Crystal & Space group & Case & Functional & Remark & Result \\
\hline
free pair of neutral lithium and nitrogen atoms & - & zero of energy at infinitely separated atoms, lowest electronic state obtained & scalar-relativistic PBE0 & not checked against measurements & V(r = 1.2 Å) 1.918 eV; V(r = 1.3 Å) 0.364 eV; V(r = 1.4 Å) -0.576 eV; V(r = 1.5 Å) -1.105 eV \\
amorphous SiO2 with 4.1 OH per nm² & - & reaction [C5H8N2]H* + RuO4 → [C5H8N2]ORuO2(OH)* at a full inhibitor layer of 1,3-dimethylimidazol-2-ylidene (bound by IMe + H* → C5H9N2*; 0.7 per nm²), 1.45 nm² cell, gas at 10 Pa & transition-state theory on HSE06-D3(BJ)//r2SCAN+rVV10 & not checked against measurements; one patch of a glass that a learned potential made; the slab has a lower form; with estimated vibrations & log10(net TOF / s⁻¹) at 150 °C, without competing reactions -5.0; log10(net TOF / s⁻¹) at 250 °C, without competing reactions -4.0; log10(net TOF / s⁻¹) at 350 °C, without competing reactions -3.3 \\
gallium mononitride & - & substitutional chromium impurity at the gallium site (CrGa), charge +1, spin 1, about C3v symmetry, nucleus: Ga with 4 N at 1.93 to 2.00 Å, 3.18 Å from the atom with the most spin, mean of 3 alike & HSE06 & the isotropic part lacks core polarization & isotropic hf interaction constant a of ⁶⁹Ga 26.5 MHz; anisotropic part (A∥ − a_iso)/2 of the ⁶⁹Ga hyperfine interaction 1.81 MHz \\
alpha-aluminium oxide & R3̄c, rhombohedral & substitutional hafnium impurity at the aluminum site (HfAl), total spin moment of 0 μB in the -1 charge state and 1 μB in the -2 charge state & DD-r2SCAN & such barriers missed their lab check, and real ones can be far lower & ΔEb for electron capture, q = -1 (classical, from potential energy curves along the configuration coordinate) 0.01 eV; Marcus electron-capture barrier, q = -1 0.02 eV \\